Calculated properties

Crystal	Space group	System	Method	Remark	Result
PbCl4	I-42m	at 3 GPa	HSE06+D3	-	ΔV/V -23.34 %
barium lead titanium oxide (BaPbTi$_2$O$_6$)	Pmm2	-	N12	-	heat of formation -2.67 eV per atom
sodium scandium ruthenium hydride (NaScRuH$_6$)	F$\bar{4}$3m	-	r²SCAN	-	density 3.812 g/cm3; mean nearest-neighbor separation 1.841 Å; lattice constant a 6.731 Å; ⟨d$_{NN}$⟩ (Sc site, 12-fold coordination) 2.380 Å
ordered ZrI$_{0.5}$Cl$_{0.5}$Br$_2$	Pm	-	rVV10	-	K$_0$ 16 GPa
ordered Sr$_{0.5}$Ca$_{0.5}$Ag$_2$S$_2$	C2/m	at the lattice parameters of BaCaAg$_4$S$_4$	HSE	-	computed min. direct gap 1.730 eV
hafnium tin oxide (Hf$_3$SnO$_8$)	P$\bar{4}$3m	-	GGA-PBEsol	-	heat of formation -3.15 eV per atom
Rb2Li4PSb	Pmm2, orthorhombic	-	HSE	-	heat of formation -0.61 eV per atom
Hf-Pt compound HfPt$_2$	I4/mmm	-	RPA@r²SCAN	-	heat of formation -1.07 eV per atom
Sr-Ag-Ga compound SrAgGa	Imm2	-	PET-OMAD-S (machine-learned potential)	-	volume 23.5 Å³ per atom
nickel gallium phosphide (NiGaP)	F$\bar{4}$3m	at the lattice parameters of NiAlP	GGA-PBEsol	-	magnetic moment 0.00 μB per atom
IrPd3Cu4	P4/mmm	-	r²SCAN	-	electrical resistivity at 300 K 14.2 μΩ·cm
Sn$_4$AsSbBr$_2$	P2/m	-	PET-OMat-S (machine-learned potential)	-	K$_0$ 35 GPa
NaLaIn2Cl6	#146	-	r²SCAN	doubtful: two programs disagree under PBEsol	m$_e$* 7.33 m0
AgBS$_2$	C2/c	biaxial ε$_∥$ = -2%, (001) plane	ωB97X	-	computed min. direct gap 7.639 eV
Heusler ZrPd$_2$Al	Fm$\bar{3}$m	-	HSE	doubtful: the k-mesh, or the interpolation on it, may be too coarse	DOS within ~0.2 eV of E$_F$ 0.544 states/eV per atom
NaNCO	Cmcm	-	r²SCAN	-	static relative permittivity 5.1
InSbS$_3$	C2/m	(100) in-plane biaxial strain of +1%, no out-of-plane cell relaxation	HSE06+D3(BJ)	without LO-TO splitting	ω$_{max}$(Γ) 329 cm-1
Zr$_2$Ta$_2$CoIrSi$_4$	C222	-	BLYP	-	DOS within ~0.2 eV of E$_F$ 0.901 states/eV per atom; spin polarisation of the electronic states near the Fermi level -7.41 %; maximum spin magnetic moment on a single atom 0.835 μB
ordered Sc$_{0.75}$Al$_{0.25}$N	Cmmm	-	SCAN0	-	computed min. direct gap 2.287 eV
NbRh	P21/m	-	r²SCAN	-	heat of formation -0.46 eV per atom
titanium vanadium silicide (TiVSi)	P4/nmm	+1% uniaxial strain parallel to [100]	N12	-	computed electronic band gap 0.00 eV
Mg2CdZnSe4	R3m	-	GGA-PBEsol	-	volume 25.7 Å³ per atom
CdP$_2$O$_6$	P$\bar{3}$1m	-	r²SCAN+D4	-	static relative permittivity 9.4
ordered In$_{0.5}$Al$_{1.5}$BAs$_3$	P3m1	-	PET-OMat-S (machine-learned potential)	without LO-TO splitting	ω$_{max}$(Γ) 608 cm-1
ordered SnCdSe$_{1.5}$Te$_{0.5}$	Pm	-	GGA-PBEsol	-	density 5.533 g/cm3; mean nearest-neighbor separation 2.772 Å; lattice constant a 6.093 Å; cell parameter along the b axis 4.868 Å; c-axis lattice parameter 8.365 Å; ∠(a, c) of the conventional cell 90.03 °
scandium titanium zinc carbide (Sc$_2$TiZnC)	P4/mmm	-	rVV10	-	computed electronic band gap 0.00 eV
molybdenum germanide (Mo$_2$Ge)	P4/nmm	-	PET-MAD-S 1.6 (machine-learned potential)	-	lowest ω$_{opt}$(Γ) (< 0 if imaginary) 126.9 cm-1
HfTi2S3	P-62c	-	GGA-PBEsol	-	polycrystalline longitudinal sound velocity 6.646 km s⁻¹; transverse elastic wave velocity in the polycrystal 3.955 km s⁻¹; θ$_D$^el 526.4 K
barium scandium zirconium oxide (Ba$_3$Sc$_2$ZrO$_9$)	P$\bar{3}$m1	-	MS-PBEl	doubtful: it includes the strain energy of another functional's geometry	heat of formation -2.95 eV per atom
cadmium silver gallium telluride (Cd$_2$AgGaTe$_4$)	I$\bar{4}$2m	-	DFT-LDA	-	volume 30.9 Å³ per atom
Ti$_6$BP$_2$	P$\bar{6}$2m	-	r²SCAN	-	DOS within ~0.2 eV of E$_F$ 0.331 states/eV per atom
palladium nickel germanide (PdNi$_2$Ge$_4$)	R$\bar{3}$m	-	MACE-MPA-0 (machine-learned potential)	-	heat of formation -0.27 eV per atom